Computed values

[TM] Ag3AsO4 in P-43n, Ta substituting for As, 25% Ta: DOS within ~0.4 eV of E_F = 0.298 states/eV per atom
[GGA-PBEsol] cubic SrFeO3, Ni_Fe defect, substitution level 1/8: DOS within ~0.4 eV of E_F = 0.229 states/eV per atom, near-E_F spin polarization = -26.70 %, total magnetic moment per cell = 25.52 μB, largest on-site spin moment = 2.724 μB
[r²SCAN] Cu3BiO4 in Pm-3n, Cl substituting for O, 1 in 16: DOS within ~0.4 eV of E_F = 0.408 states/eV per atom
[HSE] ZrRuSi in P21/m: DOS within ~0.4 eV of E_F = 0.377 states/eV per atom
[optB88-vdW] Be12Nb in I4/mmm, Be_Nb× defect, 52-atom simulation cell: DOS within ~0.4 eV of E_F = 0.179 states/eV per atom
[LDA] Zr6FeSn2 in P-62m (remark: doubtful: the average over energy may be far from the value at the Fermi level itself, and can even change the other way): DOS within ~0.4 eV of E_F = 1.066 states/eV per atom
[r²SCAN] TiVPt6 in P4/mmm, Cu substituting for Pt (next to 8 Pt and 4 V), 1 in 24: DOS within ~0.4 eV of E_F = 0.613 states/eV per atom, near-E_F spin polarization = 49.27 %, total magnetic moment per cell = 6.492 μB, largest on-site spin moment = 1.814 μB
[r²SCAN] Mg2Sc6CO in Fm-3m: DOS within ~0.4 eV of E_F = 0.788 states/eV per atom
[TM] Ta8V8Fe5Co3 in P422: DOS within ~0.4 eV of E_F = 1.208 states/eV per atom
[AM05] TiAl3 in I4/mmm, In_Al defect (site 3 of 5), with 8.33% indium: DOS within ~0.4 eV of E_F = 0.399 states/eV per atom
[HSE] YIrAsO in P4/nmm, N_i× defect, 32-atom simulation cell: DOS within ~0.4 eV of E_F = 0.149 states/eV per atom
[r²SCAN] La4PtSeS2 in P2/m, N_S defect (site 1 of 2), substitution level 1/8: DOS within ~0.4 eV of E_F = 0.641 states/eV per atom
[GGA-PBEsol] La2Ir2Pt2P3 in I-4m2 (remark: doubtful: it relaxed to a cell whose proportions differ from the given one's by over 8%): DOS within ~0.4 eV of E_F = 0.351 states/eV per atom
[EV93] Ca2Pt3PdGe4 in C222, Bi_Ge defect (site 2 of 3), substitution level 1/12: DOS within ~0.4 eV of E_F = 0.475 states/eV per atom
[GGA-PBEsol] Mn7Fe in Fm-3m, V_Fe× defect, 32-atom simulation cell: DOS within ~0.4 eV of E_F = 1.459 states/eV per atom, largest on-site spin moment = 1.112 μB
[optB88-vdW] Ga3BAs4 in P3m1, H_i× defect, 32-atom simulation cell: DOS within ~0.4 eV of E_F = 0.101 states/eV per atom
[HSE] TaNbMo4P6 in P-6m2, neutral Mo-on-Nb antisite, 48-atom cell: DOS within ~0.4 eV of E_F = 0.356 states/eV per atom
[HSE] YRhPt in Imma, V_Y× defect, 36-atom simulation cell: DOS within ~0.4 eV of E_F = 0.584 states/eV per atom
[r²SCAN] Sc7Ga3N2 in Cmmm, Ga_N× defect, 24-atom simulation cell: DOS within ~0.4 eV of E_F = 0.581 states/eV per atom
[r²SCAN] TaCu3 in P4/mmm, Ag_Cu defect (13-fold site), substitution level 1/24: DOS within ~0.4 eV of E_F = 0.570 states/eV per atom
[HSE] V3RhAu in I4mm: DOS within ~0.4 eV of E_F = 0.518 states/eV per atom
[GGA-PBEsol] TiHf2NbO8 in P1, V_O× defect (site 4 of 4), 36-atom simulation cell: DOS within ~0.4 eV of E_F = 0.474 states/eV per atom, near-E_F spin polarization = 30.67 %, total magnetic moment per cell = 1.856 μB, largest on-site spin moment = 0.328 μB
[r²SCAN] Hf2S in P63/mmc, Au_Hf defect, substitution level 1/16: DOS within ~0.4 eV of E_F = 0.372 states/eV per atom
[HISS] Ir2Ni8Zn in C2/m: DOS within ~0.4 eV of E_F = 0.619 states/eV per atom